{"formula": "Pt4CoNi", "sg": "P4/nmm", "case": "2 + 2 superlattice", "xc": "DFT (LDA)", "remark": "doubtful", "magnetocrystalline anisotropy per atom (positive favours an easy axis over an easy plane) [meV per atom]": -0.010, "K_MCA (> 0 for an easy axis) [MJ/m³]": -0.125}
{"formula": "Ga₂ZnIr₄Fe", "sg": "P4/mmm, #123", "xc": "DFT-PBEsol", "remark": "doubtful", "magnetocrystalline anisotropy per atom (positive favours an easy axis over an easy plane) [meV per atom]": -0.162, "K_MCA (> 0 for an easy axis) [MJ/m³]": -1.929}
{"formula": "PtPdFeMg", "sg": "Pmmm, #47", "case": "1 + 1 superlattice", "xc": "DFT-PBEsol", "remark": "doubtful", "magnetocrystalline anisotropy per atom (positive favours an easy axis over an easy plane) [meV per atom]": 0.106, "K_MCA (> 0 for an easy axis) [MJ/m³]": 1.177}
{"formula": "RuFeV₂Ta₄", "sg": "P4/mmm, #123", "case": "1 + 1 superlattice", "xc": "WC", "remark": "doubtful", "magnetocrystalline anisotropy per atom (positive favours an easy axis over an easy plane) [meV per atom]": -0.057}
{"formula": "Pt2Ni", "sg": "I4/mmm", "xc": "DFT (LDA)", "remark": "doubtful", "magnetocrystalline anisotropy per atom (positive favours an easy axis over an easy plane) [meV per atom]": 0.020, "K_MCA (> 0 for an easy axis) [MJ/m³]": 0.244}
{"formula": "MnCoGe", "sg": "P63/mmc", "xc": "DFT-PBEsol", "remark": "doubtful", "magnetocrystalline anisotropy per atom (positive favours an easy axis over an easy plane) [meV per atom]": -0.023}
{"formula": "FeMoTa₂", "sg": "P4/mmm, #123", "xc": "DFT-PBEsol", "remark": "doubtful", "magnetocrystalline anisotropy per atom (positive favours an easy axis over an easy plane) [meV per atom]": 0.129}
{"formula": "CrMnB₄", "sg": "P6/mmm, #191", "case": "2 + 2 superlattice", "xc": "BEEF-vdW", "remark": "doubtful", "magnetocrystalline anisotropy per atom (positive favours an easy axis over an easy plane) [meV per atom]": -0.007, "K_MCA (> 0 for an easy axis) [MJ/m³]": -0.142, "orbital contribution to the magnetic moment of the most magnetic element [μB]": 0.001}